Relaxed structures from a DFT study of the aqueous oxidation of the Si-H bond of Si(SiH3)2(OH)-H (a cluster model of silicon) by H2SO5; 3 further explicit waters, its parts already together

They can include metastable forms and fragments. Learned potentials proposed many of the starting structures.

The reactants' complex (16 H, 9 O, 1 S and 3 Si atoms, singlet), relaxed in B3LYP-D4 in a continuum of water:
29
pbc="F F F"
O 1.442 -0.031 -1.008
Si 0.692 1.046 -2.071
Si -1.56 0.453 -2.42
Si 0.908 3.261 -1.307
H 1.411 0.904 -3.366
O -1.958 0.387 1.638
O -0.686 0.767 1.089
S 0.452 0.909 2.29
O 0.464 -0.364 2.997
O 1.615 1.14 1.441
O 0.057 2.031 3.109
O 0.545 -2.347 -0.277
O -1.955 -2.078 0.511
O 1.649 -2.622 1.981
H 1.632 0.337 -0.111
H -2.443 0.956 -1.339
H -1.703 -1.026 -2.5
H -2.012 1.042 -3.71
H 2.309 3.551 -0.902
H 0.539 4.17 -2.426
H 0.006 3.535 -0.161
H -2.033 -0.544 1.29
H 1.315 -1.808 2.426
H 1.046 -2.502 0.624
H 0.873 -1.451 -0.632
H -0.43 -2.246 -0.036
H -2.606 -2.139 -0.209
H -2.182 -2.8 1.121
H 2.615 -2.531 1.957

The products' complex (16 H, 9 O, 1 S and 3 Si atoms, singlet), relaxed in B3LYP-D4 in a continuum of water:
29
pbc="F F F"
O 0.765 1.849 0.294
Si -0.82 1.573 -0.201
Si -1.042 2.165 -2.472
Si -2.308 2.615 1.294
H -0.689 -0.707 -0.692
O -1.027 -0.058 -0.011
O -1.098 -1.52 2.18
S 0.152 -2.503 2.249
O 1.344 -1.65 2.403
O 0.176 -3.248 0.989
O -0.11 -3.316 3.417
O -0.004 -2.016 -1.46
O 2.553 -1.154 -1.631
O 2.463 -0.097 0.659
H 1.138 2.745 0.276
H -0.671 3.592 -2.663
H -2.447 1.971 -2.917
H -0.148 1.317 -3.304
H -2.121 2.061 2.661
H -2.05 4.079 1.325
H -3.711 2.385 0.861
H -1.069 -0.932 1.361
H -0.526 -2.49 -2.125
H 1.647 -1.547 -1.713
H 0.036 -2.599 -0.664
H 3.172 -1.899 -1.695
H 2.539 -0.563 -0.273
H 2.018 -0.737 1.308
H 1.836 0.686 0.542

An intermediate (16 H, 9 O, 1 S and 3 Si atoms, singlet), relaxed in B3LYP-D4 in a continuum of water:
29
pbc="F F F"
O -2.862 -0.029 -1.671
Si -0.647 0.18 -0.846
Si -1.819 1.009 1.008
Si -0.589 -2.142 -1.198
H -0.608 1.051 -2.038
O 1.044 0.281 -0.304
O 1.353 1.671 0.025
S 2.634 2.199 -0.89
O 3.755 1.329 -0.52
O 2.253 2.06 -2.276
O 2.73 3.549 -0.38
O 4.133 0.335 1.848
O 1.976 -0.826 1.988
O -4.577 -1.733 -0.446
H -2.922 -0.148 -2.632
H -2.922 0.084 1.376
H -0.913 1.137 2.181
H -2.408 2.344 0.721
H 0.749 -2.713 -0.891
H -1.592 -2.802 -0.323
H -0.921 -2.445 -2.614
H 4.051 0.798 0.95
H -4.427 -2.661 -0.688
H 3.177 -0.183 1.991
H 4.221 1.027 2.528
H 1.542 -0.491 1.16
H 1.42 -0.516 2.721
H -4.336 -1.685 0.494
H -3.496 -0.681 -1.273

An intermediate (16 H, 9 O, 1 S and 3 Si atoms, singlet), relaxed in B3LYP-D4 in a continuum of water:
29
pbc="F F F"
O -2.88 -0.02 -1.621
Si -0.641 0.181 -0.826
Si -1.793 1 1.045
Si -0.591 -2.137 -1.201
H -0.622 1.059 -2.013
O 1.057 0.278 -0.308
O 1.373 1.667 0.012
S 2.65 2.185 -0.917
O 3.773 1.321 -0.541
O 2.261 2.028 -2.299
O 2.747 3.541 -0.424
O 4.158 0.35 1.837
O 2.02 -0.842 1.965
O -4.516 -1.934 -0.613
H -2.945 -0.079 -2.586
H -2.888 0.07 1.424
H -0.874 1.13 2.207
H -2.389 2.333 0.766
H 0.739 -2.718 -0.878
H -1.613 -2.8 -0.35
H -0.902 -2.422 -2.626
H 4.074 0.809 0.938
H -3.986 -2.52 -0.048
H 3.208 -0.184 1.975
H 4.23 1.046 2.515
H 1.575 -0.502 1.145
H 1.462 -0.554 2.706
H -5.192 -1.569 -0.02
H -3.493 -0.714 -1.264
